Computed values

According to r2SCAN+SOC, negative charge carriers (e⁻) in trigonal Tl2SnAs2S6 in P-3 has a max. power factor/τ (Seebeck magnitude ≥ 100 μV/K, T = 300 K) of 2.5 ×10¹⁰ W/(m K² s) and a max. power factor/τ (Seebeck magnitude ≥ 100 μV/K, T = 600 K) of 6.9 ×10¹⁰ W/(m K² s).
At the r2SCAN level, triclinic V9S8 in P1 (temperature: 300 K) shows a lattice thermal conductivity κ_L of 8.3 W/mK, an isotopically pure lattice thermal conductivity of 8.3 W/mK, a κ_ph with boundary scattering for 100 nm grains of 4.7 W/mK, a lattice thermal diffusivity (D_lat) of 3.7 mm²/s, a ρc_v of 2.21 MJ/(m³ K) and an anharmonic phonon linewidth as a percentage of phonon frequency (weighted by heat capacity) of 0.65.
At the r2SCAN level, alpha-ZnP2O6 (temperature: 600 K) shows an a-axis lattice thermal conductivity of a single 100 nm grain of 1.5 W/mK, an intragrain lattice thermal conductivity along b for a grain size of 100 nm of 1.4 W/mK and a κ_L ∥ c (within one 100 nm grain) of 4.2 W/mK.
At the r2SCAN level, rhombohedral Ca4Sn3GeN8 in R-3m (temperature: 300 K) shows a lattice thermal conductivity κ_L of 3.7 W/mK, an isotopically pure lattice thermal conductivity of 3.8 W/mK, a κ_ph with boundary scattering for 100 nm grains of 3.0 W/mK, a lattice thermal diffusivity (D_lat) of 1.4 mm²/s, a ρc_v of 2.60 MJ/(m³ K) and an anharmonic phonon linewidth as a percentage of phonon frequency (weighted by heat capacity) of 4.7.
At the r2SCAN level, hexagonal Ta2S3 in P6322 shows an average on-site harmonic force constant for tantalum of 302 N/m and an average on-site harmonic force constant for sulfur of 206 N/m.
At the r2SCAN+SOC level, tetragonal Ga2AlSb3 in I-4m2 (remark: The undoped crystal's own electrons and holes change the coefficient by 10 μV/K or more up to 10¹⁹ per cm³ at 900 K, and the second set's often at heavier doping and lower temperature too. Those values hang on the gap, and on giving electrons and holes the same relaxation time. r2SCAN usually makes a gap too narrow. HSE06 gives these bands a gap of 0.96 eV) shows an intrinsic electrical conductivity divided by the relaxation time at 600 K of 0.0081 ×10¹⁸ per Ω m s and an intrinsic electrical conductivity divided by the relaxation time at 900 K of 0.15 ×10¹⁸ per Ω m s.
At the r2SCAN level, rhombohedral Ca3GeN3 in R-3 (temperature: 300 K) shows a frequency ω at which the normalized cumulative κ_L of 100 nm grains reaches 50% of 89 1/cm and a frequency ω at which the normalized cumulative κ_L of 100 nm grains reaches 90% of 212 1/cm.
According to r2SCAN, orthorhombic SrSc2O4 in Cmcm (remark: without LO-TO splitting) has a highest optical phonon frequency at Γ of 666 1/cm.